Crystal, Symmetry, System, Theory, Remark, Result
Ge3TeSe2, P3m1, -, HSE06+D3, -, calculated band gap 0.7 eV
Mo3CoB3 (molybdenum cobalt boride), Cmcm, -, DFT-r2SCAN, -, volumetric mass density 8.84 g/cm³; energy relative to the most stable decomposition products -5 meV per atom; cohesive energy 6.23 eV per atom; density of states at the Fermi energy 0.46 per eV per atom
PbPt2Te3 (lead platinum telluride), P-3m1, -, r²SCAN+rVV10, -, enthalpy of formation -0.4 eV per atom
TbFe2GeN, Cmcm, -, DFT-r2SCAN, 4f levels left out, calculated band gap 0.0 eV
C3A (Ca3Al2O6), R3c, point defect Va_O^{0}, DFT-r2SCAN, -, total magnetic moment change ΔM upon vacancy formation 0.00 Bohr magnetons
Al4SnC4 (aluminum tin carbide), P63mc, -, DFT-HSE06, -, enthalpy of formation 0.1 eV per atom
Bi7V24AsO72, C2, -, DFT-HSE06, -, calculated band gap with SOC 3.75 eV
BaS4O13, C2/c, -, "an optimally tuned hybrid (PBE-based, with a spin-orbit correction)", -, calculated lowest direct band gap minus fundamental band gap from the optimally tuned hybrid 0.00 eV